Computed values

## alpha-quartz SiO2(0001) bearing 9.7 geminal silanol groups per square nanometer, C atom (in C12H31N4W; bonded to 3 H and C; one of 6 alike) of reacted W(NtBu)2(NMe2)2 (turned into C12H31N4W (with H from the slab, on O)), θ = 0.70 nm⁻²
r²SCAN ΔSCF on r²SCAN+rVV10 geometries results
remark: its lab check passed, but had no case like this; other products may be lower
C 1s XPS binding energy referred to the vacuum level of the surface before adsorption and calibrated to a single measured peak: 290.02 eV